Computed values

With r2SCAN+D3(BJ), we obtain for a two-dimensional crystal of arsenic tritelluride in C2/m (1 layer) a harmonic mean of the directional hole effective masses of 0.309 m_e.
With revPBE, we obtain for the (10-11) surface of 3R-CaSi2 in R-3m (16.1 Å film) a work function Φ of 3.63 eV.
Calculations on a neutral O vacancy (site 4 of 4) in Na2GaAlO4 in Pc (32-atom cell) with DFT-PBEsol yield a theoretical widest band gap in the vicinity of the Fermi level of 2.977 eV and a theoretical energy of the lowest unoccupied state relative to the highest occupied state of 2.977 eV.
With DFT-PBEsol, we obtain for WSiC₂ in P6₃mc a V/N of 11.5 Å^3/atom.
With PBEsol+D3, we obtain for a (110)-oriented surface of fluorite-type Al₂Cu (10.1 Å film) (remark: doubtful: it includes the strain energy of another functional's geometry) a surface energy per unit area of 1.72 J m-2.
With DFT (LDA), we obtain for a (112̄0)-oriented surface of lithium niobium sulfide LiNbS₃ in R3̄ (12.3 Å film) an E_vac − E_VBM of 6.35 eV.
With DFT-PBE, we obtain for a (010)-oriented surface of ordered Ge₀.₅Sn₀.₅O₂ in Cmmm (6.6 Å film) an E_vac − E_CBM of 6.42 eV.
Calculations on the (001) surface of Ge in P43212 (8.9 Å film, hydrogen-capped) with PET-OMat-S (machine-learned potential) yield a surface energy referenced to the bulk and molecular H₂ of 0.368 J m-2.
With DFT-PBEsol, we obtain for the vanadium tin hydride VSnH in P6̄m2 a bulk modulus B0 of 135 GPa.
With PBEsol+D3(BJ), we obtain for a two-dimensional crystal of InGaSeTe in R3m (2 layers) (remark: doubtful) an E_vac − E_CBM of 4.64 eV.
Calculations on a (110)-oriented surface of TiVGe₂Si₂ in F222 (6.3 Å film) with MACE-MPA-0 (machine-learned potential) yield a surface energy per unit area of 1.68 J m-2.
With DFT-PBEsol, we obtain for a (101̄0)-oriented surface of cadmium sulphide in P6₃mc (3.6 Å film) an E_vac − E_VBM of 5.83 eV. In experiments on CdS (phase not stated), the ionisation energy is 7.26 eV (photothreshold).
Calculations on tin dioxide in Cmmm (under -2.4% of biaxial strain in the (110) plane) with DFT-PBE yield an a-axis length of 6.669 Å, a lattice parameter b of 6.893 Å and a lattice parameter c of 3.165 Å.
Calculations on the (001) surface of β-SnF2 in P212121 (12.4 Å film) with DFT-PBEsol (remark: doubtful: the cells may differ in a second way, such as a distortion that only some of them made, so their differences needn't come from the stated change) yield a surface energy per unit area of 0.15 J m-2.
Calculations on a (001)-oriented surface of FeB-type titanium monosilicide in Pnma (7.4 Å film) with RPBE (remark: doubtful: it includes the strain energy of another functional's geometry) yield a surface energy per unit area of 2.33 J m-2.
With MACE-MPA-0+D3(BJ) (machine-learned potential), we obtain for ordered InSe₀.₂₅S₀.₇₅ in R3m an arithmetic mean of the Voigt and Reuss shear moduli of 19.55 GPa, a VRH Young's modulus of 48.71 GPa, an elastic stiffness constant C11 of 78.75 GPa, an elastic stiffness constant C12 of 28.10 GPa, an elastic stiffness constant C13 of 8.38 GPa and an elastic stiffness constant C33 of 52.35 GPa.